{"compound": "VP4", "space_group": "C2/c", "method": "HSE", "near-Fermi-level density of states (DOS, window half-width ≈ 0.2 eV) [states/eV per atom]": 0.286}
{"compound": "GaNb2N", "space_group": "P63/mmc", "method": "PET-OMAD-S (machine-learned potential)", "G_Hill [GPa]": 79.24, "polycrystalline Young's modulus (Hill) [GPa]": 207.5, "c11 [GPa]": 248.7, "c12 [GPa]": 105.8, "c13 [GPa]": 171.3, "c33 [GPa]": 273.4}
{"compound": "CaBaSi", "space_group": "Pnma", "system": "(100) slab, 16.9-Å-thick slab", "method": "GGA-PBEsol", "surface energy per unit area [J/m2]": 0.91}
{"compound": "Cu2BeGeS4", "space_group": "C2", "method": "GGA-PBEsol", "remark": "doubtful: it relaxed to a cell whose proportions differ from the given one's by over 8%", "mean atomic volume [Å³/atom]": 17.0}
{"compound": "Ni2CuAl3", "space_group": "P4/mmm", "system": "Au substituting for Cu, 1 in 4", "method": "HSE", "near-Fermi-level density of states (DOS, window half-width ≈ 0.4 eV) [states/eV per atom]": 0.221}
{"compound": "BiCuAuIn", "space_group": "P3m1", "system": "neutral missing Cu atom, 36-atom supercell, elemental reference states", "method": "GGA-PBEsol", "E_f [eV]": 0.09}
{"compound": "LaRuNAs", "space_group": "P4/nmm", "method": "GGA-PBEsol", "c33 [GPa]": 310.9, "c44 [GPa]": 72.92, "Poisson's ratio (Hill)": 0.291, "polycrystalline longitudinal elastic wave velocity v_l [km s⁻¹]": 5.627, "transverse elastic wave velocity in the polycrystal [km s⁻¹]": 3.057, "Debye temperature from elastic constants [K]": 395.4}
{"compound": "Cu3Ga", "space_group": "Pm-3m", "method": "LDA", "near-Fermi-level density of states (DOS, window half-width ≈ 0.4 eV) [states/eV per atom]": 0.300}
{"compound": "Co4Y2Si3P", "space_group": "P4mm", "system": "Ni dopant on a Co site (next to 4 Si), 1-in-16 replacement", "method": "optPBE-vdW", "near-Fermi-level density of states (DOS, window half-width ≈ 0.4 eV) [states/eV per atom]": 0.663, "spin polarization around the Fermi energy [%]": 6.19, "maximum local spin moment [μB]": 0.274}
{"compound": "LaIr2Al2", "system": "(100) film, about 8 Å thick (on the ordered crystal's own axes), with Cd for the outermost Al", "method": "HSE", "near-Fermi-level density of states (DOS, window half-width ≈ 0.2 eV) [states/eV per atom]": 0.358}
{"compound": "RuKO3", "space_group": "P21/c", "method": "BEEF-vdW", "remark": "doubtful: it includes the strain energy of another functional's geometry", "formation energy [eV atom⁻¹]": -1.27}
{"compound": "CuAl", "space_group": "P21/m", "system": "(010) slab, 8.0-Å-thick slab", "method": "r²SCAN", "surface energy per unit area [J/m2]": 1.44}